Calculated properties

Formula  Symmetry  System  Theory  Remark  Result  lab value
Hf4WO11  C2  temperature: 300  HSE06  -  κ_L along c at room temperature (HSE06, phonon BTE) 5.27 W/m-K  -
monoclinic GaAlO3  -  temperature: 300  HSE06  -  κ_L along c at room temperature (HSE06, phonon BTE) 22.52 W/m-K  -
ScRh3Ga2  Cmmm  -  isotropic Eliashberg theory in r2SCAN  -  isotropic Eliashberg T_c 0.0 K  -
Ba2BiAlO6  R-3m  -  r2SCAN  -  cell volume per atom 14.2 Å^3/atom  -
MnCo3  P4/mmm  -  r2SCAN  -  calculated density 8.35 g cm⁻³; E_hull (compound itself excluded from the hull) -12 meV/atom; crystal binding energy relative to isolated atoms 4.48 eV/atom; Fermi-level density of states 0.47 per eV per atom  -
Ba4ZnGa12Ge4P6  I-43m  -  r2SCAN  -  E_f -0.55 eV/atom  -
MgPdCu3Bi  R3m  -  r2SCAN  -  net magnetic moment μ 0.00 μB per atom  -
KBiCl4  P-1  -  r2SCAN  -  ε_∞ (r2SCAN) 3.55  -
ordered BaZr0.75Ti0.25O3  P4/mmm  -  r2SCAN  -  modulus of elasticity in shear 104 GPa; Young's modulus 258 GPa  -
Bi4S5  I4/m  -  r2SCAN+rVV10  -  calculated band gap 0.00 eV  -
AgZn3(211) surface  Pm-3m  -  r2SCAN  -  work function 4.36 eV  -
NaTe2  I4/mmm  -  r2SCAN+rVV10  -  calculated density 4.80 g cm⁻³; crystal binding energy relative to isolated atoms 2.57 eV/atom; Fermi-level density of states 0.315 per eV per atom  -
ZnAl3GeN5  P21  -  r2SCAN  -  modulus of elasticity in shear 120 GPa; Young's modulus 301 GPa  -
ScZr4C4O  R3m  -  r2SCAN  -  E_f -1.43 eV/atom  -
Ba3Al2ThO8  P21  -  r2SCAN, harmonic  -  frequency of the lowest-lying optic mode at the Brillouin-zone centre (r²SCAN, imaginary taken as negative) 56 cm^-1; r2SCAN maximum zone-center phonon frequency without the nonanalytic correction 797 cm^-1; softest cell-doubling zone-boundary phonon in r2SCAN (imaginary frequencies given as negative) 34 cm^-1; largest imaginary phonon frequency (r2SCAN, given as negative, 0 if none) 0 cm^-1; maximum phonon energy ħω_max (r²SCAN) 817 cm^-1; first moment of the normalized r2SCAN phonon density of states 320 cm^-1  -
BeH2 (beryllium hydride)  P4_2/mnm  -  a fit to the RPA's screening (on r2SCAN's bands)  -  screening wavenumber 1.31 Å⁻¹  -
BaSbO3  Fm-3m  gap: G0W0  the Bethe-Salpeter equation (on r2SCAN's bands)  -  lowest singlet exciton binding energy from the Bethe–Salpeter equation 0.209 eV; energy difference ΔE between the lowest bright exciton and the lowest singlet state 0.000 meV; energy difference ΔE between the first non-dark singlet state and the lowest singlet state 0.000 meV; total oscillator strength of the first bright excitonic transition 4.93 per nm³; first bright exciton's oscillator strength in its most strongly absorbed polarisation 4.9 per nm³  -
HfTi4Mo3(0001) surface  R-3m  -  r2SCAN  -  specific surface energy 2.28 J m-2  -
SbTe  Fm-3m  -  r2SCAN+rVV10, from the optical spectrum  -  Drude plasma frequency 10.42 eV  -
Pd5Cd2In2  I4/mmm  (112) surface  r2SCAN  -  work function 4.49 eV  -
CuIrTe2  P-3m1  -  PBEsol  -  net magnetic moment μ 0.00 μB per atom  -
Lu2Au3Al5  Cmc2_1  -  r2SCAN  -  phonon-limited resistivity along the most conductive direction at room temperature 12.87 μΩ·cm; electrical resistivity anisotropy ratio (max/min) 8.60; r2SCAN electron-phonon resistivity at 77 K in the Ziman approximation 4.24 μΩ·cm; temperature coefficient of the phonon-limited resistivity at room temperature in r2SCAN 0.367 % per K; Drude relaxation time at room temperature (r2SCAN) 15.3 fs; plasma energy ħω_p (r2SCAN) 3.51 eV  -
ZnMn4FeN6(20-1) surface  C2/m  -  r2SCAN  -  specific surface energy 0.89 J m-2  -
Ba5Bi6  Fdd2  -  r2SCAN+rVV10  -  net magnetic moment μ 0.00 μB per atom  -
Ca4TlSn3  P4/mmm  -  r2SCAN, for the best-conducting or the mean polarisation  above a zero of ε1 at 2.92 eV that is too damped to count  lowest plasmon energy (best-conducting or mean polarization) 11.48 eV  -
Li8TaO6  P-1  -  r2SCAN  -  net magnetic moment μ 0.00 μB per atom  -
GeSe (germanium monoselenide)  C2/m  -  r2SCAN  -  E_f -0.18 eV/atom  GeSe (Pnma): formation enthalpy -50.3 kJ/mol (298.15 K)
Cd3SeS2  I4/mmm  -  r2SCAN+rVV10  -  E_f -0.71 eV/atom  -
B2AsP  Pmn2_1  -  HSE06  -  calculated E_g^dir 1.92 eV  -
AgScSe2  R-3m  temperature: 600, bands: hse06, doping: 21  Boltzmann transport at a constant relaxation time (r2SCAN's bands fitted to HSE06's, with spin-orbit coupling)  -  CRTA Seebeck coefficient α at a p-type doping level of 10²¹ cm⁻³ and 600 K 96 μV K⁻¹; hole transport effective mass at 600 K and a carrier density of 10²¹ cm⁻³ 0.55 m0; Fermi surface complexity factor at a hole concentration of 10²¹ cm⁻³ and 600 K 5.4; maximum p-type power factor at 600 K (τ = 10 fs) 48.8 μW/(cm K²); p-type PF_max (best axis, 600 K, τ = 10 fs) 62.3 μW/(cm K²); ratio of the maximum p-type power factor along the best axis to the worst-axis power factor at the same carrier concentration and 600 K 1.5  -
TiNb6Al  R-3m  -  PBEsol  -  calculated density 7.67 g cm⁻³; E_hull (compound itself excluded from the hull) 53 meV/atom; Fermi-level density of states 1.23 per eV per atom  -
Pt3SnO8  P2_1/c  -  r2SCANh  -  net magnetic moment μ 0.00 μB per atom  -